Cr3Si-type Nb3Al, Mo_Nb defect, 1/24 substitution by r2SCAN => lattice parameter a 5.170 Å, ⟨d⟩ from the doped site to its 14 NNs 2.980 Å, change in average atomic volume -0.541 %
monoclinic Ga4TeSe2S (space group Pm, monoclinic) by r2SCAN+D3(BJ) => volume 25.5 Å³/atom
Hf2ZrNi4Ge2Si2 (space group Imm2) by PBEsol => bulk modulus 180 GPa
Ta2Pt4Ni3, (001) slab, ~8 Å thick, indexed on the ordered crystal's axes, outermost Ni replaced by Ru by PBEsol => DOS near E_F (about ±0.2 eV) 1.243 states/eV per atom
CdCN2 (space group R-3m) by HSE06 (remark: doubtful: it includes the strain energy of another functional's geometry) => formation energy per atom 0.08 eV atom⁻¹
trigonal Bi3TeS2 (space group P-3m1, trigonal), v_S[0] defect (6-fold site), relative to the pure elements, supercell of 48 atoms by r2SCAN+D3(BJ) => formation energy 2.36 eV
orthorhombic ZrMoGe (100) surface (space group Pnma, orthorhombic), d_slab = 14.0 Å by r2SCAN => mean nearest-neighbour (NN) spacing 2.624 Å, geometric slab thickness excluding atomic radii 12.87 Å, smallest interatomic separation 2.470 Å
tetragonal ZrIr2Cu (space group P4/mmm, tetragonal), Au_Ir defect, x_Au = 12.5% by r2SCAN+SOC => DOS near E_F (about ±0.4 eV) 0.486 states/eV per atom